First-principles data

With RPBE//rev-vdW-DF2, we obtain for the reaction Ru(Me-amd)2* + O* → Ru(Me-amd)* + CH3NC(CH3)(O)NCH3* on Ru(10-15) (Me-amd: N,N'-dimethylacetamidinate) (remark: this method puts whole depositions too far uphill) a reaction energy relative to isolated adsorbed species, without coadsorbate interactions of 1.40 eV.